Simulation summary

compound	case	functional	remark	result
AlEt3 adsorbed on Si(100)-(2×1), with one H on each dimer atom	undissociated, 0.85 molecules/nm²	r²SCAN+rVV10	-	deformation energy of the surface 0.03 eV; deformation energy of the adsorbate 0.08 eV; interaction energy of the deformed adsorbate and surface -0.78 eV; nonlocal dispersion term of the adsorption energy -0.43 eV
clean Si0.5Ge0.5(001)-2×1	band of the bend of SiH bonded to two Cl and Si (the higher in wavenumber of 2 such; one mode per cell) at the reacting site after the step SiH2Cl2(g) → SiHCl2* + H* (at the two atoms of one dimer (bare Si and bare Si)), computational cell 2.5 nm² in area	PBEsol	not checked against measurements; the product may have lower forms; rough, from few k-points	infrared intensity (per cell, summed over both in-plane directions) 51 km/mol
gaseous Li(OH)	name: hydroxolithium	ωB97X-D3(BJ)	-	zero-point energy 0.361 eV
an isolated pair of neutral Fe and Au atoms	lowest electronic state found	scalar-relativistic r²SCAN	-	highest occupied orbital energy (0.35 Å apart) -3.99 eV; highest occupied orbital energy (0.4 Å apart) -5.00 eV; highest occupied orbital energy (0.45 Å apart) -5.05 eV; highest occupied orbital energy (0.5 Å apart) -5.03 eV; highest occupied orbital energy (0.6 Å apart) -4.84 eV; highest occupied orbital energy (0.7 Å apart) -4.43 eV